Computed values

Calculations on a Zr4GaSi(101) slab (P4/mcc, tetragonal) (6.2 Å film) with DFT-r2SCAN yield a density of states within about 0.2 eV of the Fermi level of 0.911 states/eV per atom.
With DFT (LDA), we obtain for Mg6GeO8 (Fm-3m) a volume of 9.7 Å³ per atom.
With DFT-HSE06, we obtain for InTe (Fm-3m, cubic) (remark: doubtful: the k-mesh, or the interpolation on it, may be too coarse) a density of states within about 0.4 eV of the Fermi level of 0.418 states/eV per atom.
Calculations on NiSi2 (Fm-3m) with rev-vdW-DF2 yield a density of states within about 0.4 eV of the Fermi level of 0.284 states/eV per atom.
Calculations on an YCo2Si2(100) slab (I4/mmm, tetragonal) (5.7 Å film) with HISS yield a computed band gap of 0.00 eV.
With DFT-r2SCAN, we obtain for Ga-site Mg (Mg(Ga)) (next to 4 As) in GaAlAsSb (R3m, rhombohedral) (1 in 8) a substitution energy of -0.20 eV.
Calculations on K-site Sr (Sr(K)) in K2B2ZrO6 (R-3m, rhombohedral) (1 in 8) with DFT-r2SCAN yield a lattice constant a of 5.320 Å, a lattice constant c of 17.13 Å, a mean distance from the doped site to its 9 nearest neighbours of 2.720 Å and a change in volume per atom of -0.975 %.
Calculations on a neutral Ge monovacancy (V(Ge)) (site 2 of 2) in Hf2Ge (P-62m, hexagonal) (27-atom cell) with DFT-HSE06 yield a density of states within about 0.4 eV of the Fermi level of 0.418 states/eV per atom.
Calculations on neutral Sc on the Pd site (Sc(Pd)) in ScTiPd2 (P4/mmm, tetragonal) (32-atom cell) with DFT-r2SCAN yield a mean outward shift of the defect site's first shell of neighbours of 0.033 Å and a largest shift of a host atom of 0.405 Å.
Calculations on a neutral P monovacancy (V(P)) in CaP2O4H4 (C2/c, monoclinic) (44-atom cell) with HSE06+D3(BJ) (remark: doubtful) yield a computed widest gap near the Fermi level of 2.822 eV.
Calculations on a neutral W monovacancy (V(W)) in Nb6WZn (I4/mmm, tetragonal) (32-atom cell, from the pure elements) with r2SCAN+SOC yield a defect formation energy of 2.15 eV.
With r2SCAN+rVV10, we obtain for Si-site Ir (Ir(Si)) in orthorhombic SiS2 (1 in 16) a lattice constant a of 5.497 Å, a lattice constant b of 9.541 Å, a lattice constant c of 5.610 Å, a mean distance from the doped site to its 4 nearest neighbours of 2.232 Å and a change in volume per atom of 0.815 %.
Calculations on Ti-site Hf (Hf(Ti)) in TiV5Sn2 (P-4m2, tetragonal) (1 in 4) with DFT-HSE06 (remark: doubtful: the cells may differ in a second way, such as a distortion that only some of them made, so their differences needn't come from the stated change) yield a density of states within about 0.4 eV of the Fermi level of 0.776 states/eV per atom.
With DFT-PBEsol, we obtain for the (10-10) surface of Mg3La3AuIn2 (P-62m) (13.3 Å film) a density of states within about 0.2 eV of the Fermi level of 1.139 states/eV per atom.
With DFT-PBEsol, we obtain for Fe-site Ru (Ru(Fe)) (site 5 of 5) in Fe5Co7 (P3m1, trigonal) (6.67% Ru) (remark: doubtful) a lattice constant a of 2.455 Å, a lattice constant c of 24.00 Å, a mean distance from the doped site to its 12 nearest neighbours of 2.463 Å and a change in volume per atom of 1.548 %.
Calculations on Ba4Zn4P2BiSbO2 (P1, triclinic) with DFT (LDA) (remark: doubtful: it includes the strain energy of another functional's geometry) yield an energy of formation of -1.23 eV per atom.